Calculated properties

Within vdW-DF-cx, a Cl_Te center (site 1 of 2) in trigonal W4S3Se3Te2 (P3m1) (1 out of 6) (remark: doubtful) is found to have a net spin moment of the cell of 0.004 μB and a largest spin moment on one atom of 0.001 μB. Within GGA-PBEsol, B27 titanium monosilicide(0 0 1) surface (9.9 Å thick film) is found to have a surface energy of 2.69 J/m². Within GGA-PBEsol, an In_Si center (site 4 of 5) in monoclinic SiGe (Cm) (1 out of 15) (remark: doubtful) is found to have a substitution energy of 0.82 eV. Within r2SCAN meta-GGA, orthorhombic CuSn4 (Ccce) is found to have a volume of 24.0 Å³ per atom. Within GGA-PBEsol, trigonal YAl3N4(11-20) surface (P3m1) (8.2 Å thick film) is found to have an ionization potential of 4.55 eV. An ultrathin sheet of 3R-molybdenum diselenide (3-layer-thick film) was studied in PBE+D3(BJ), where its cleavage energy equals 0.57 J/m². monoclinic MnVO4 (P21/c) was studied in GGA-PBE, where its lattice constant a equals 5.360 Å, its lattice constant b equals 4.539 Å, its lattice constant c equals 5.396 Å, its density equals 4.743 g/cm³, its mean distance to the nearest neighbour equals 1.895 Å and its β of the conventional cell equals 115.0 °. An ultrathin sheet of monoclinic WMoS3Se (Pm) (2-layer-thick film) was studied in PBE+D3(BJ) (remark: doubtful), where its electron affinity equals 4.64 eV. A (0 0 1)-oriented surface of cubic cobalt (Co) (Fm-3m) (14.1 Å thick film) was studied in PET-OMat-S (machine-learned potential), where its surface energy equals 2.60 J/m². As measured, Co (Fm-3m) has a mean surface energy of 2.282 J/m² (high temperature, near melting point). A neutral V-on-As antisite in V3As2Se3 (P31m) (24-atom cell, from the pure elements) was studied in MACE-MPA-0 (machine-learned potential), where its defect formation energy equals -0.91 eV. Within GGA-PBEsol, trigonal InGaSbAs(11-20) surface (P3m1) (8.6 Å thick film) is found to have an ionization potential of 4.90 eV. face-centered cubic aluminum was studied in RPBE, where its density of states within about 0.2 eV of the Fermi level equals 0.391 states/eV per atom and its mean Fermi velocity equals 14.99 10⁵ m/s. A neutral V_Cu center (site 1 of 2) in tetragonal Cu2ZnPbS4 (I-4) (32-atom supercell) was studied in GGA-PBEsol, where its density of states within about 0.4 eV of the Fermi level equals 0.324 states/eV per atom. Within GGA-PBEsol, a neutral V_C center in hexagonal Ti4HgPbC2 (P-6m2) (vs. pure elements, 32 atoms/cell) is found to have a defect formation energy of 3.19 eV. Within rVV10, a neutral Ta_Mo center (site 1 of 2) in orthorhombic TaWMo2S8 (Pmm2) (24-atom supercell) is found to have a density of states within about 0.4 eV of the Fermi level of 0.319 states/eV per atom. Within GGA-PBEsol, a La_Sr center in orthorhombic SrCaC2As4 (Pmmm) (1 out of 4) (remark: doubtful: it includes the strain energy of another functional's geometry) is found to have a substitution energy of -0.37 eV. A Sb_Cd center (site 1 of 4) in monoclinic Cd4Se3Te (Cm) (doped with 12.5% antimony) was studied in GGA-PBE, where its theoretical widest gap near the Fermi level equals 0.503 eV and its theoretical gap between filled and empty levels equals 0.000 eV. Within GGA-PBE, a Cu_Fe center in orthorhombic FeNiB2 (Amm2) (1 out of 6) is found to have a density of states within about 0.4 eV of the Fermi level of 0.424 states/eV per atom, a spin polarisation near the Fermi level of -10.94 %, a net spin moment of the cell of 5.647 μB and a largest spin moment on one atom of 1.173 μB. Within mBJ, a Ga_Mg center (site 3 of 3) in monoclinic Mg6ZnO7 (C2/m) (1 out of 18) is found to have a theoretical widest gap near the Fermi level of 4.770 eV and a theoretical gap between filled and empty levels of 0.000 eV. Within r²SCAN+D3(BJ), KO3Cl phase II(11-20) surface (R3m) (11.4 Å thick film) is found to have a surface energy of 0.27 J/m². L12 Fe3Ga(1 1 1) surface (6.2 Å thick film) was studied in MACE-MPA-0 (machine-learned potential), where its surface energy equals 1.74 J/m². orthorhombic Al4AsP2Sb (Pmm2) was studied in GGA-PBEsol, where its hole mass (harmonic mean over directions) equals 0.354 m_e. A neutral V_C center (site 4 of 5) in trigonal MoSi4C5 (P3m1) (vs. pure elements, 40 atoms/cell) was studied in GGA-PBE, where its defect formation energy equals 2.31 eV. Within r2SCAN meta-GGA, PbSrSn2O6 (P4/mmm) is found to have a mean electron mass of 0.26 electron masses. The (10-10) surface of HfTi2C3 (P-3m1) (10.9 Å film) was studied in r2SCAN meta-GGA (remark: doubtful: it includes the strain energy of another functional's geometry), where its surface energy equals 4.27 J/m². cubic VNiSi(1 1 0) surface (F-43m) (7.8 Å thick film) was studied in DFT-LDA, where its ionization potential equals 5.05 eV. A Si_Al center in triclinic Ga3AlPAs3 (P1) (1 out of 4) was studied in GGA-PBE (remark: doubtful), where its substitution energy equals 1.54 eV. A neutral V_As center in orthorhombic Ga4AsSb3 (Amm2) (vs. pure elements, 32 atoms/cell) was studied in PBE+D3(BJ) (remark: doubtful: it includes the strain energy of another functional's geometry), where its defect formation energy equals 2.95 eV. ScHfSi (P63/mmc) was studied in GGA-PBEsol, where its density of states within about 0.2 eV of the Fermi level equals 0.972 states/eV per atom. tetragonal YSc2InN4(1 0 0) surface (I-4m2) (11.6 Å thick film) was studied in CHGNet 0.3.0+D3(BJ) (machine-learned potential), where its surface energy equals 0.90 J/m². Within r2SCAN meta-GGA, tetragonal SrCu2Sb2(1 1 0) surface (P4/nmm) (4.5 Å thick film) is found to have a work function of 3.93 eV. Within DFT-LDA, Nb substituting for Ti in TiSiO4 (Cmmm) (1 in 4) is found to have a substitution energy of 1.28 eV.